Computed values

formula	symmetry	functional	result
CaAgGa	No. 62	phonons alone in r2SCAN, at 300 K	electron mean free path λ at 300 K (r2SCAN, with any SOC correction) 7.3 nm; intrinsic (phonon-limited) resistivity ρ at 300 K 27.82 μΩ cm
Zr4Ga3Ge	No. 25	phonons alone in r2SCAN, at 300 K	electron mean free path λ at 300 K (r2SCAN, with any SOC correction) 7.5 nm; intrinsic (phonon-limited) resistivity ρe-ph at T = 300 K (r²SCAN plus SOC correction, if any) 22.64 μΩ cm